DFT results

a-SiO₂ (4.1 OH/nm²), band of the C-C stretch of CH bonded to two C and Hf (the higher in wavenumber of 2 such; 2 modes per cell) at the reacting site before the step O-H* + O-Hf(C5H5)(NMe2)2* → (O)2Hf(C5H5)(NMe2)* + HNMe2 (earlier: HfCp(NMe2)3 binds at O-H and loses NMe2 as HNMe2), in-plane cell area of 1.5 nm² by rev-vdW-DF2 (remark: not checked against measurements; one small patch, and a learned potential made the glass) → infrared intensity (per cell, field normal to the surface) 0.0 km/mol
Si(001)-2×1 surface without adsorbates, band of the wag of AsH2 bonded to Si (one mode per cell) at the reacting site after the step AsH3(g) → AsH2* + H* (at neighbouring atoms of two dimers in one row (bare Si and bare Ge)), in-plane cell area of 2.4 nm² by DFT-PBEsol (remark: not checked against measurements; the product may have lower forms) → infrared intensity (per cell, field normal to the surface) 4.4 km/mol
β-Si₃N₄(0001) with 6.0 NH₂/nm² and 6.0 NH/nm², band of the N-H stretch of weakly hydrogen-bonded NH bonded to two Si (one mode per cell) at the reacting site after the step N-MoF5* + N2H4 → N-MoF4(NHNH2)* + HF (earlier: MoF6 binds at N-H and loses F as HF; one surface proton had also moved), in-plane cell area of 1.5 nm² by DFT-PBEsol (remark: not checked against measurements; the product may have lower forms; rough, from few k-points) → infrared intensity (per cell, summed over both in-plane directions) 100 km/mol